We ran r2SCAN on near-interfacial V_O defect with one H atom added, a-ZrO2 on a-Al2O3 (1.8 Å from interface 1 on the amorphous ZrO2 side) (remark: one site in one model; the passivant doesn't stay bonded at the defect; its depth differs with its charge; this method missed its lab check) and found that its O-H bond length (charge state +3) is 1.024 Å, its harmonic O-H stretch wavenumber (charge state +3) is 2496 cm-1 and its harmonic O-D stretch wavenumber (charge state +3) is 1817 cm-1.
We ran r2SCAN on V_O–2H complex near the interface of a-HfO2 on a-SiO2 (2.0 Å from interface 1 on the amorphous HfO2 side) (remark: one site in one model; this method missed its lab check) and found that its O-H bond length (charge state +2) is 0.971 Å, its harmonic O-H stretch wavenumber (charge state +2) is 3620 cm-1, its anharmonic O-H stretch wavenumber (charge state +2) is 3408 cm-1, its harmonic O-D stretch wavenumber (charge state +2) is 2636 cm-1 and its anharmonic O-D stretch wavenumber (charge state +2) is 2523 cm-1.